Calculated properties

According to r²SCAN+rVV10, the band of the antisymmetric Mo-O stretch of O bonded to C and three Mo (one mode per cell) at the reacting site before the step OMe* → H2C=O* + H* (earlier: OMe is adsorbed alone) on bare Mo(110) surface (cell area 1.1 nm²) (remark: such values missed their lab check in r2SCAN+rVV10) has a harmonic wavenumber of 327 cm-1 and a harmonic wavenumber with D in place of H of 316 cm-1.
At the r²SCAN level, the H-H pair (H_i–H_i) in cubic yttrium oxide in Ia-3, No. 206 (charge 0, C1 symmetry, local vibrational mode: the 4th highest of 6) (remark: the structure may be metastable in r2SCAN) shows a share of the mode's kinetic energy (on the defect's H nearest to Y) of 0.93 and an angle of the motion from a ⟨111⟩ direction (for the defect's H nearest to Y) of 7 degrees.
According to HSE06 + one-dimensional multiphonon theory, Mg at the Sn position in tetragonal rutile tin dioxide (N↑ − N↓ equivalent to 2 μB at q = 0 and 1 μB at q = -1) (remark: the carrier changes its orbital on the way; from an extrapolated curve; near or past the s-wave limit, so it only shows fast capture; such values missed their lab check badly, and real capture can be far faster) has a direct multiphonon capture cross-section at 300 K (hole capture at charge -1) of 4.7e-13 cm², a direct multiphonon capture cross-section at 150 K (hole capture at charge -1) of 1.1e-12 cm², a direct multiphonon capture cross-section at 450 K (hole capture at charge -1) of 2.7e-13 cm², a direct multiphonon capture coefficient at 300 K (hole capture at charge -1) of 4.6e-06 cm³/s and an activation energy of the capture cross-section near 300 K (hole capture at charge -1) of -0.03 eV.
At the harmonic transition-state theory on r²SCAN+rVV10//rev-vdW-DF2 level, the reaction AlH(CH3)2* → Al(CH3)2* + H* on Al/Sc-terminated Al3Sc(111) precovered with 2.5 (MeCp) per nm² (surface cell area 2.03 nm²) (remark: the same calculation in rev-vdW-DF2 missed its lab check on clean surfaces' barriers; the surface itself rearranges; the layer rearranges into a higher form than its reference, and a lower one may exist; may include a further rebuilding of the surface) shows a log10 of the forward rate constant in s⁻¹ (200 °C) of 10.5, a log10 of the forward rate constant in s⁻¹ (300 °C) of 10.9, a log10 of the forward rate constant in s⁻¹ (400 °C) of 11.2, a log10 of the backward rate constant in s⁻¹ (300 °C, per site at unit coverages) of 9.2 and a log10 of the reaction probability per collision from the gas (300 °C, if the layer doesn't block it) of 0.0.
According to r²SCAN+rVV10 on r²SCAN geometries, one impact of a neutral 50 eV Ar atom on (2×1)-reconstructed silicon (100) surface with one bromine atom bonded to each dimer atom (incident at 30° from the normal, on a line that passes 1.79 Å from Br 2.1 Å above the top and 1.40 Å from Si at the top, slab at 0 K, at the moment of the greatest force on the projectile) (remark: not checked against measurements; one trajectory, not a mean) has a potential energy (relative to the slab at rest and the projectile far away) of 24.78 eV.
At the r²SCAN on r²SCAN+rVV10 geometries level, reacted Si2H6 (split into SiH2 (on N and Si), H (on Si) and SiH3 (on N and Si)) on β-Si3N4 (0001) surface without adsorbates (0.67 nm⁻² coverage) (remark: the surface is metastable, as it has a lower form; other products may be lower) shows a shift of the vacuum level by the adsorbate (relative to the adsorbate-free surface) of -0.53 eV.
At the ωB97M-V//ωB97X-D3(BJ) level, the gas-phase protolysis W(CH3)6 + HBr → W(CH3)5Br + CH4 (remark: this method missed its lab check on transition metals' reaction enthalpies) shows a reaction enthalpy at 298 K of -151.6 kJ/mol, a Gibbs energy of reaction at 100 °C and 1 bar of -149.6 kJ/mol, a Gibbs energy of reaction at 200 °C and 1 bar of -148.6 kJ/mol, a Gibbs energy of reaction at 300 °C and 1 bar of -147.2 kJ/mol and a Gibbs energy of reaction at 400 °C and 1 bar of -145.6 kJ/mol.
According to HSE06 on r²SCAN geometries, an O atom (bonded to 1 In and 2 Ga at 1.82 to 2.32 Å) in amorphous In-Ga-Zn-O (In:Ga:Zn = 2:3:1) (melt-quench model no. 5, without defects) (remark: such values missed their lab check; a learned potential made the glass) has a quadrupole coupling C_Q of ¹⁷O of 5.85 MHz.
At the r²SCAN+rVV10 level, the reaction WF6 → WF5* + F* (dissociative adsorption) on adsorbate-free amorphous InGaZnO4 (1.16 nm² supercell) (remark: one patch of a glass that a learned potential made; other bonds change too) shows a change in the cell's outward dipole (at the transition state, from the surface before the step) of -0.08 e Å.
At the rev-vdW-DF2 on r²SCAN+rVV10 geometries level, the reaction Hf-O + NH3 → Hf-NH2 + H-O of one molecule with one Hf-O bond in amorphous HfAl2O5 network (single site chosen for low TS energy, bond length: 1.95 Å, attacked Hf coordination: 6 O, leaving O coordination: 1 Al + 1 Hf, bond angle at that O: 161°) (remark: the same calculation in r2SCAN+rVV10 missed its lab check on reaction energies; a learned potential made the glass; other bonds change too; the search is unsure in glasses with a metal; the attacked bond doesn't fully break; includes a lasting rearrangement of the glass) shows a reaction energy (from the free gas and the empty glass, negative if favourable) of 0.43 eV.
According to r²SCAN, cobalt substituting for aluminum at the coincidence interface between Al-terminated θ-CuAl2(001) and TiN(001) (substitutional on Al (1.0 Å from the interface plane, one solute per 0.72 nm²), 1:4 commensurate cells, misorientation 0°, TiN strains 0.3% and 0.3%) (remark: not checked against measurements; an idealized interface, with no sites tried inside the TiN) has a segregation energy from a substitutional site in bulk CuAl2 (negative if bound) of -0.77 eV.
According to HSE06, C on Si's site next to Zr on Si's site in alpha-quartz SiO2 in P3221 (charge +1, spin 1/2, about C1 symmetry, nucleus: Si with 4 O at 1.60 to 1.68 Å, 1.68 Å from the atom with the most spin) (remark: the isotropic part lacks core polarization) has an isotropic ²⁹Si hyperfine coupling a of 38.2 MHz and an axial ²⁹Si hyperfine coupling b (A∥ = a + 2b) of -0.93 MHz.
According to PW6B95-D3(BJ)//ωB97X-D3(BJ), Ir(Me-amd)(CO)2(g) + CH3(g) → Ir(CH3NC(CH2)NCH3)(CO)2(g) + CH4(g) (Me-amd: N,N'-dimethylacetamidinate) (remark: the same calculation in ωB97M-V missed its lab check on transition metals' reaction enthalpies) has a reaction enthalpy at 298 K of -45.4 kJ/mol.
According to r²SCAN, an O atom (bonded to 1 In, 1 Ga and 2 Zn at 1.86 to 2.27 Å) in amorphous In-Ga-Zn-O (In:Ga:Zn = 1:3:6) (melt-quench model no. 6, without defects) (remark: such values missed their lab check; a learned potential made the glass) has a quadrupole coupling C_Q of ¹⁷O of 1.66 MHz and a field-gradient asymmetry η of 0.54.
At the PBE0-D3(BJ)/SMD//B3LYP-D4 level, the reaction producing Sc(OH)2(NH2)(H2O) plus ScCl3(H2O) from Sc(OH)2(NHScCl2(H2O))(H2O) and HCl in aqueous medium (1 M undissociated species in pure water, implicit solvent only) (remark: checked against only a few measurements) shows a Gibbs energy of reaction at 25 °C of -85.4 kJ/mol.
According to rev-vdW-DF2, a cluster of 6 molybdenum atoms on the bare La2O3(0001) surface, hexagonal polymorph (lowest-energy structure found, unreacted with the surface) (remark: the same calculation in r2SCAN+rVV10 missed its lab check) has a binding energy per atom against isolated adatoms (positive if bound) of 3.29 eV, an energy to detach one atom as an isolated adatom of 4.42 eV, an energy per atom relative to the bulk metal of 2.29 eV, a binding energy per atom against free atoms (positive if bound) of 4.47 eV, an energy to split into adsorbed clusters of 4 and 2 atoms of 3.63 eV and an energy to split into adsorbed clusters of 3 and 3 atoms of 4.09 eV.
According to r²SCAN, an In atom (with a share of the trapped electrons; neighbours O at 2.10, 2.15, 2.24 and 2.41 Å; nearest metal In at 2.81 Å; 2.6 Å from the defect) at interstitial H (charge -1; as a hydroxyl; nearest metals Ga at 2.4 Å, In at 2.5 Å, In at 2.6 Å, In at 2.6 Å and In at 2.9 Å) in indium gallium oxide (amorphous, 2 In per 1 Ga) (remark: not checked against measurements; a learned potential made the glass; it may ionize in a larger cell; metals trap two of the electrons, and in HSE06 such forms are almost never as stable as charge +1; without the cell's charged background, about 0.2 eV higher per unit of positive charge; with the core hole its sign may differ) has an initial-state In 1s binding-energy shift (relative to its element's mean in the defect-free film) of 0.05 eV and an initial-state In 1s binding-energy shift (relative to the same atom without the defect) of 0.02 eV.
According to HSE06 on r²SCAN geometries, heavily magnesium-doped BAs (F-43m, 1.1×10²¹ dopant atoms/cm³ on 3.12% of the boron sites) (periodic charge-neutral doping, pristine r2SCAN lattice constants, SOC not included) (remark: not checked against measurements) has a shift on doping of the lowest level into which the valence band edge splits of -0.951 eV, a spectral weight of the lowest level into which the valence band edge splits of 16 %, a shift on doping of the second-lowest level into which the valence band edge splits of 0.279 eV and a spectral weight of the second-lowest level into which the valence band edge splits of 81 %.
According to DD-r²SCAN, Mg at the Ge position in alpha-quartz germanium dioxide in P3_121, No. 152 (ground-state structure at each charge state q) (remark: a doubtful state; not checked against measurements) has a relaxation volume (charge 0) of -7.2 Å³, a slope of the formation energy with tensile biaxial strain in the (001) plane (charge 0) of 71 meV/%, a slope of the formation energy with tensile strain under uniaxial stress along [100] (charge 0, minimum over orientations) of -49 meV/% and a slope of the formation energy with tensile strain under uniaxial stress along [100] (charge 0, maximum over orientations) of 121 meV/%.
According to transition-state theory with Eckart tunneling on ωB97M-V//ωB97X-D3(BJ), the gas-phase protolysis SiH3N(CH3)2 + H2O2 → SiH2(N(CH3)2)(OOH) + H2 (remark: this method missed its lab check on rates) has a log10 of the rate constant in cm³ molecule⁻¹ s⁻¹ (100 °C, high-pressure limit) of -32.2, a log10 of the rate constant in cm³ molecule⁻¹ s⁻¹ (200 °C, high-pressure limit) of -28.6, a log10 of the rate constant in cm³ molecule⁻¹ s⁻¹ (300 °C, high-pressure limit) of -26.1 and a log10 of the rate constant in cm³ molecule⁻¹ s⁻¹ (400 °C, high-pressure limit) of -24.3.
According to r²SCAN-D4//ωB97X-D3(BJ), the reactant complex of the gas-phase abstraction Co(EtCp)2 + H → Co(cyclo[C(CHCH3)CHCHCHCH])(EtCp) + H2 (in the S = 1 spin state) (remark: not checked against measurements) has an enthalpy at 298 K relative to the separated reactants of -104.9 kJ/mol.
According to rev-vdW-DF2, solid Ir(C12H15Si)(cod) (C12H15Si has SMILES C[Si](C)(C)[c-]1ccc2ccccc21) (molecular crystal, space group Pbca, 8 formula units per primitive cell, hypothetical packing copied from the Co analogue) has a mean Ir-C bond length of 2.221 Å, a shortest intermolecular H-H contact of 2.14 Å, a shortest intermolecular C-H contact of 2.75 Å and a shortest intermolecular C-C contact of 3.39 Å.
According to HSE06 on r²SCAN+rVV10 geometries, Pca2₁ Hf0.5Zr0.5O2 with Ge on 3.12% and Ti on 3.12% of the cation sites (no applied stress, Hf15Zr15GeTiO64 quasirandom supercell (one configuration), homogeneous reversal via polar-spacer layer interchange) (remark: another path to the same state is lower) has a theoretical band gap (at the transition state) of 5.15 eV.
At the r²SCAN on HSE06 geometries level, the Ca-Nb pair (Ca_Hf–Nb_Hf) in monoclinic hafnium oxide (charge 0, spin 1/2, about C1 symmetry, nucleus: O with 2 Hf at 2.09 to 2.21 Å and 1 Ca at 2.27 Å, with the most spin) (remark: this charge is never the stable one) shows a quadrupole coupling eQVzz/h of ¹⁷O of -13.2 MHz and a net spin on the atom (in its Voronoi cell) of 0.740 electrons.
At the transition-state theory on RPBE with r²SCAN+rVV10's prefactor level, a single Sb adatom on bare NiAl(110) (remark: the same calculation in r2SCAN+rVV10 missed its lab check on barriers) shows a rate per path of hopping in the easiest direction (25 °C) of 26000 s⁻¹, a rate per path of hopping in the easiest direction (100 °C) of 1.1e+06 s⁻¹, a rate per path of hopping in the easiest direction (250 °C) of 7.3e+07 s⁻¹ and a rate per path of hopping in the easiest direction (400 °C) of 7.6e+08 s⁻¹.
At the r²SCAN+rVV10 level, polar orthorhombic (Pca21) HfO2 with Sr on 6.25% of the cation sites and Mo on 6.25% of the cation sites (stress-free, one quasi-random Hf28Sr2Mo2O64 cell) shows an effective coordination number of Sr of 6.8, a mean bond length of Sr of 2.385 Å, an effective coordination number of Hf of 6.6, a mean bond length of Hf of 2.128 Å, an effective coordination number of Mo of 5.9 and a mean bond length of Mo of 1.954 Å.
According to r²SCAN+rVV10, InMe3 adsorbed on hydroxylated MgO(111), with 13.1 bridging OH per nm² (intact molecule, surface coverage 1.09 nm^-2) has a shortest bond from adsorbate In to surface O of 2.28 Å and a largest change in In-C bond length on adsorption of 0.035 Å.
At the ωB97M-V/SMD//B3LYP-D4 with no outer waters level, the aqueous conversion of [VF(OH)2(H2O)3] (octahedral, triplet) to [VF(OH)2(H2O)2] (trigonal bipyramidal, triplet) (balanced by liquid water) (remark: not checked against measurements) shows a standard Gibbs energy change at 25 °C of -5.4 kJ/mol.
At the r²SCAN level, an In atom (bonded to 6 O; 3.43 Å from the defect) at interstitial H (charge -1; as H on metal; nearest metals Zn at 1.7 Å, Zn at 1.7 Å, Zn at 2.1 Å, In at 3.4 Å and Zn at 3.5 Å) in amorphous In-Zn oxide (In:Zn = 1:1) (remark: not checked against measurements; a learned potential made the glass; usually not the lowest form at this charge; includes a lasting rearrangement of the glass; without the cell's charged background, about 0.2 eV higher per unit of positive charge; with the core hole its sign may differ) shows an initial-state In 1s binding-energy shift (relative to its element's mean in the defect-free film) of -0.19 eV and an initial-state In 1s binding-energy shift (relative to the same atom without the defect) of 0.22 eV.
According to HSE06, a near-interface V_Ge at pseudomorphic Ge on the (001) face of Si (Ge region, 2.2 Å from interface no. 1, 4 Ge in the site's first coordination shell, εF at the Ge valence band top, atoms exchanged with elemental Ge) (remark: one site in one model; not checked against measurements) has a formation energy (charge 0) of 1.91 eV, a formation energy (charge -1) of 1.95 eV and a formation energy (charge -2) of 2.25 eV.
According to LAK on r²SCAN geometries, an O atom (bonded to 1 Ga and 2 Zn; to 2 Ga and 2 Zn without the defect; 3.21 Å from the defect) at interstitial H (charge +1; as a hydroxyl; nearest metals Ga at 2.3 Å, Ga at 2.5 Å, Zn at 2.6 Å, Ga at 2.6 Å and Zn at 3.1 Å) in gallium zinc oxide (amorphous, 5 Ga per 1 Zn) (remark: such values missed their lab check; a learned potential made the glass) has a quadrupole coupling C_Q of ¹⁷O of 4.63 MHz.
According to HSE06, F on O's site next to Si on Hf's site in HfZrO4 in Pc (polar orthorhombic phase, Hf and Zr in alternate (001) planes, charge 0, spin 1/2, on the O site with 2 Hf and 1 Zr at a mean 2.11 Å, about C1 symmetry, nucleus: Zr with 7 O at 2.10 to 2.29 Å, 3.3 Å from the atom with the most spin) (remark: this charge is never the stable one; the isotropic part is numerically unsure by about 3 MHz; the isotropic part lacks core polarization) has a principal ⁹¹Zr hyperfine value (smallest in size) of -5.35 MHz, a principal ⁹¹Zr hyperfine value (middle in size) of -5.73 MHz and a principal ⁹¹Zr hyperfine value (largest in size) of -8.14 MHz.